Simulation summary

monoclinic Cr3Se4, (001)-oriented surface, film thickness 5.7 Å
functional: DFT-PBE
electronic DOS in a window of about ±0.2 eV centered on the Fermi energy: 0.896 states/eV per atom
spin polarization around the Fermi energy: 18.77 %
largest atomic spin magnetic moment: 2.286 μB

SnPt2S6, Br substituting for S (next to 1 Pt and 2 Sn) in a sheet, 1 in 18
functional: HSE03
valence band maximum below the vacuum level: 5.79 eV

Al3GaAs2Sb2 [Pm]
functional: DFT (r2SCAN)
electron effective mass m*: 0.11 m_0

PbCaH4 [Pmn21], (100)-oriented surface, film thickness 7.2 Å
functional: DFT (r2SCAN)
calculated lowest direct bandgap: 2.009 eV

hcp Sr [P63/mmc], (10-10) surface, 10.8 Å film
functional: DFT-PBEsol
work function: 2.57 eV
measured: Sr (fcc, Fm-3m): work function = 2.59 eV

AsSbSe3 [Pnma], neutral Se(i) center, 40-atom host supercell
functional: rVV10
calculated maximum gap around the Fermi energy: 0.396 eV
calculated highest occupied to lowest unoccupied eigenvalue gap: 0.396 eV

MgZnCl4 [C2/m]
functional: DFT (LDA)
electron effective mass m*: 0.43 m_0

HfZrN2Cl2 [R3m]
functional: SevenNet-l3i5+D3(BJ) (machine-learned potential)
atomic volume: 17.1 Å³/atom

Sc5In2N7 [C2/m], neutral V(Sc) center (site 1 of 3), 28-atom host supercell
functional: TPSS
remark: doubtful: the moment doesn't fit the electron count, so bands are partly filled on this k-mesh
calculated maximum gap around the Fermi energy: 0.952 eV
calculated highest occupied to lowest unoccupied eigenvalue gap: 0.000 eV

Sc3In4GaBAl3N12 [P3]
functional: PET-OMat-S (machine-learned potential)
atomic volume: 12.9 Å³/atom

hcp Ag, (11-20)-oriented surface, film thickness 8.6 Å
functional: DFT-PBE
electronic DOS in a window of about ±0.2 eV centered on the Fermi energy: 0.263 states/eV per atom

Zr2BC [R-3m], (10-10)-oriented surface, film thickness 3.9 Å
functional: AM05
electronic DOS in a window of about ±0.2 eV centered on the Fermi energy: 0.416 states/eV per atom